Simulation summary

With r2SCAN ΔSCF on HSE06 geometries, we obtain for a Hf atom (bonded to 7 O at 2.04 to 2.28 Å; 2.5 Å from the defect's centre; 1.4 Å into the orthorhombic Hf0.5Zr0.5O2 from the interface) at an O vacancy (charge 0; 0.7 Å into the amorphous SiO2 from the interface) in a stack of layer of (100)-oriented o-Hf$_{0.5}$Zr$_{0.5}$O$_2$ with an amorphous SiO$_2$ underlayer (remark: atoms' shifts narrowly missed their lab check; one small model of the interface; the alloy is an ordered stand-in; atoms move off their sites; the frozen core made Hf's shifts 21% too large in test molecules) a core-level Hf 4f binding-energy shift (relative to the mean line inside the orthorhombic Hf0.5Zr0.5O2 without the defect) of 0.20 eV.
Calculations on a Hf atom (bonded to 7 O at 2.08 to 2.30 Å; 0.1 Å into the amorphous HfO2 from the interface) in a stack of amorphous HfO2 on amorphous InGaZnO4 with r2SCAN ΔSCF on HSE06 geometries (remark: atoms' shifts narrowly missed their lab check; one small model of the interface; the frozen core made Hf's shifts 21% too large in test molecules) yield a core-level Hf 4f binding-energy shift (relative to the mean line inside the amorphous HfO2) of 0.02 eV.
Calculations on a Hf atom (bonded to 6 O at 1.95 to 2.43 Å; 2.0 Å from the defect's centre; 2.2 Å into the amorphous HfO2 from the interface) at an O dangling bond (backed by two Hf) (charge -1; 1.2 Å into the amorphous HfO2 from the interface) in a stack of a-HfO$_2$-coated WS$_2$ monolayer with PBEsol ΔSCF on HSE06+D3(BJ) geometries (remark: atoms' shifts narrowly missed their lab check; one small model of the interface; the frozen core made Hf's shifts 21% too large in test molecules) yield a core-level Hf 4f binding-energy shift (relative to the mean line inside the amorphous HfO2 without the defect) of -0.52 eV, an initial-state part of the Hf 4f shift (relative to the mean line inside the amorphous HfO2 without the defect) of -0.54 eV and a final-state (screening) part of the Hf 4f shift (relative to the mean line inside the amorphous HfO2 without the defect) of 0.02 eV.
Calculations on a substitutional nitrogen impurity at the oxygen site complexed with an oxygen vacancy defect ($\mathrm{N_{O}}$–$\mathrm{v_{O}}$) in ZrHfO$_4$ [Pc] (polar orthorhombic phase, Hf and Zr in alternate (001) planes, charge +3, on the O site with 2 Hf at 2.04 to 2.14 Å and 1 Zr at 2.17 Å and the O site with 2 Zr at 2.03 to 2.16 Å and 1 Hf at 2.13 Å, atom: Hf with 5 O at 2.05 to 2.10 Å and 1 N at 2.17 Å, 2.2 Å from the defect) with HSE06 ΔSCF on r2SCAN geometries (remark: such values missed their lab check, which had only other elements; the frozen core may make Hf's shifts 10 to 20% too large) yield a core-level Hf 4f binding-energy shift (relative to the perfect crystal) of 0.31 eV.